Crystal & Case & Method & Remark & Thermodynamic charge-state transition energy (+5/+4) measured from the valence band top of amorphous InGa$_{3}$Zn$_{2}$O$_{8}$ [eV] \\
\hline
C replacing O, plus added H, near the interface of an amorphous HfO$_{2}$ layer on amorphous InGa$_{3}$Zn$_{2}$O$_{8}$ & 6.8 Å into the amorphous InGa3Zn2O8 from interface 2 & TASK & one site in one model; one charge is only metastable; the glass itself may hold the carrier; includes a wider rearrangement of the stack; an unsure charge correction; its depth differs with its charge; the same calculation in HSE06 missed its lab check & 3.09 \\